Calculated properties

compound; symmetry; case; functional; remark; result
cubic struvite analogue CsMgAsO4·6H2O; -; p-type carriers; HSE06+SOC; The holes are so heavy that they may hop rather than move in bands, which the calculation assumes; "Seebeck coefficient at 300 K (doping 1e+18 per cm³) 777 μV/K; Seebeck coefficient at 300 K (doping 1e+19 per cm³) 578 μV/K; Seebeck coefficient at 300 K (doping 1e+20 per cm³) 380 μV/K; Seebeck coefficient at 300 K (doping 1e+21 per cm³) 184 μV/K"
AgCd2AlS4; I-42m; free carriers (electrons); HSE06+SOC; -; "Seebeck coefficient at 300 K (doping 1e+18 per cm³) -296 μV/K; Seebeck coefficient at 300 K (doping 1e+19 per cm³) -123 μV/K; Seebeck coefficient at 300 K (doping 1e+20 per cm³) -32 μV/K"
HgTiO3; R-3c; electrons; r2SCAN+SOC; -; "Seebeck coefficient at 300 K (doping 1e+18 per cm³) -406 μV/K; Seebeck coefficient at 300 K (doping 1e+19 per cm³) -216 μV/K; Seebeck coefficient at 300 K (doping 1e+20 per cm³) -72 μV/K; Seebeck coefficient at 300 K (doping 1e+21 per cm³) -51 μV/K"
CdGeN2; Pna21; free carriers (electrons); r2SCAN+SOC; -; "Seebeck coefficient at 300 K (doping 1e+18 per cm³) -257 μV/K; Seebeck coefficient at 300 K (doping 1e+19 per cm³) -96 μV/K; Seebeck coefficient at 300 K (doping 1e+20 per cm³) -26 μV/K"